According to r²SCAN+rVV10, the etch step *Al + *OH + HF(g) + NH3(g) → *Al-F + H2O(g) + NH3(g) (HF turning OH into H2O, with NH3 as the proton's relay) on hydroxylated α-Al2O3(1-102) (4.1 nm⁻² terminal OH, 4.1 nm⁻² bridging OH) (A_cell = 1.22 nm²) (remark: the saddle covers only a later part of the step) has a Al-F distance at the transition state (a bond that the reaction forms) of 1.74 Å, a N-H distance at the transition state (a bond that the reaction forms) of 1.01 Å, a O-H distance at the transition state (a bond that the reaction forms) of 1.00 Å, a fluorine–hydrogen separation in the transition state for the bond that breaks of 3.17 Å, a nitrogen–hydrogen separation in the transition state for the bond that breaks of 2.15 Å and an oxygen–aluminum separation in the transition state for the bond that breaks of 1.93 Å.